First-principles data

Task: estimate the r2SCAN ΔSCF on r2SCAN+rVV10 geometries result for a surface Ru atom (bonded to 6 Al and 4 Ru, and to O and C of the adsorbate; 0.1 Å above the adsorbate-free surface's top heavy atom; one of 2 alike) beside reacted Cr(CO)6 (split into C5CrO5 (on Al and Ru) and CO (on Al and Ru)) on RuAl(110) (clean surface) (coverage 1.00 per nm²) (remark: its lab check passed, but had no case like this; other products may be lower).
Answer: Ru 3d5/2 core-level shift with respect to the substrate line 0.23 eV, Ru 3d5/2 BE shift from the substrate line (initial-state part only) 0.32 eV and final-state (screening) contribution to the Ru 3d5/2 binding energy shift from the substrate line -0.09 eV